ωB97M-V//ωB97X-D3(BJ) predicts that the gas-phase dissociative ionization e⁻ + InCl2(iPr-amd) → InCl(iPr-amd)⁺ + Cl + 2 e⁻ (iPr-amd: N,N'-diisopropylacetamidinato) (remark: not checked against measurements) has a thermochemical threshold energy at 0 K of 10.32 eV. PBEsol predicts that a single Ni atom adsorbed on the Rh(111) surface at a biaxial tensile strain of 3% (remark: the same calculation in r2SCAN+rVV10 missed its lab check on metal adatoms) has an adsorption energy from the free atom (negative if bound) of -4.415 eV. r2SCAN ΔSCF gives an In atom (neighbours O at 2.08, 2.14, 2.17, 2.17, 2.24 and 2.29 Å; nearest metal Ga at 3.23 Å; 2.13 Å from the defect) at an O vacancy (charge +2; the missing O was bonded to 3 In; nearest metals In at 1.8 Å, In at 2.1 Å, In at 2.5 Å, In at 3.3 Å and Ga at 3.3 Å) in amorphous In-Ga-O with In:Ga = 2:1 (remark: not checked against measurements; a learned potential made the glass; includes a lasting rearrangement of the glass; without the cell's charged background, about 0.2 eV higher per unit of positive charge) a core-level In 3d binding-energy shift (relative to its element's mean in the defect-free film) of -0.47 eV. PBE0-D3(BJ)//ωB97X-D3(BJ) gives the dissociative (e,2e) reaction of gas-phase VCl₃(NiPr₂) leading to atomic Cl and rearranged VCl₂(NiPr₂)⁺ (remark: not checked against measurements; a ground state's spin is unsure) a thermochemical threshold energy at 0 K of 10.90 eV.